Computed values

Calculations on B impurity in strained Si(001) under I (ε = −1%, Δμ_I = −0.25 eV) with DFT (r2SCAN) yield a chemical potential at which the surface clears of -1.08 eV, a mean value of the surface stress of -0.531 N/m, a distance to the nearest phase transition of 0.71 eV and an E_segr of 0.130 eV.
Calculations on Bi(IO3)2Br [C2] with a fit to the RPA's screening (on r²SCAN's bands) yield a reciprocal screening length of 1.25 Å⁻¹.
Calculations on zinc-doped GaP with a dopant concentration of 10^18.8 cm⁻³, annealed at 550 °C after growth at 1000 °C, an anion share of 0.45 and a hydrogen partial pressure of 10^−1 bar with HSE (33% exact exchange) defect and phase energies in mass action yield a solute supersaturation Δμ of -0.333 eV.
With r²SCAN+rVV10, we obtain for Na3BO3 [P21/c] a net magnetic moment μ of 0.0 μB/atom.
With DFT (r2SCAN), we obtain for SmPdAs [P63mc] a cell volume per atom of 21 A^3/atom.
With G0W0 from r²SCAN, we obtain for orthorhombic KCdF3 [Pnma] a minimum direct band gap E_g (G0W0 on r2SCAN) of 7.21 eV and an E_g,dir − E_g (G0W0 on r2SCAN) of 0.00 eV.
Calculations on CuAlTe2 [Cmmm] with DFT (r2SCAN) yield a cell volume per atom of 29 A^3/atom.
With r²SCAN+rVV10, we obtain for PaIn3 [Pm-3m] a cell volume per atom of 25 A^3/atom.
Calculations on K3WP3 [Cmc21] with r²SCAN+rVV10 yield an enthalpy of formation of -0.4 eV per atom.
Calculations on Cu–0.07% In with a grain size of 120 nm and Σ5(310) grain boundaries with DFT-PBE yield a Q_GB (host metal, covered boundary) of 1.08 eV and an E_segr of -0.940 eV.
Calculations on the (111) surface of LiPtAl2 [Fm-3m] with DFT-PBE yield a surface energy γ of 1.2 J/m^2.
With HSE06, with the vacuum from r²SCAN+rVV10, we obtain for the (102) surface of BeInGaTe4 [I-4] an ionization energy I from DFT-HSE06 of 5.54 eV and a HSE06 electron affinity of 3.91 eV.
Calculations on SrGeCl4 [P2/c] with vdW-DF-cx yield a volumetric mass density of 3.17 g/cm3.
Calculations on SrN2 [I4/mmm] with DFT (r2SCAN) yield a net magnetic moment μ of 0.0 μB/atom.
Calculations on antiperovskite Na3OI with r²SCAN+rVV10 yield a volumetric mass density of 3.52 g/cm3, an energy relative to competing phases of -3 meV per atom and an energy of cohesion of 2.98 eV per atom.
With DFT (r2SCAN), we obtain for DyScS3 [Pnma] a bulk elastic modulus of 82 GPa.